First-principles data

With r2SCAN molecular dynamics, we obtain for the recoil ejection of HfF4 from the surface of fluorinated monoclinic HfO2(-111), with 18.3 F per nm², then modified (O replaced by 2 F: 2.3 per nm²) (kick along the outward normal to the group HfF4 as a whole with ligands that it shared with its neighbours, which has 3 Hf-F and 2 F-Hf bonds to the surface and whose Hf lies 1.52 Å below the highest atom, 1.31 nm² cell at 0 K, one trajectory after a recoil of 10.42 eV) (remark: may be off, as the trajectory didn't conserve energy well) a magnetic moment summed over the atomic spheres of the HfF₄ at 286.74 fs of 0.00 Bohr magnetons, a magnetic moment summed over the atomic spheres of the HfF₄ at 398.74 fs of 0.00 Bohr magnetons and a magnetic moment summed over the atomic spheres of the HfF₄ at 436.27 fs of 0.00 Bohr magnetons.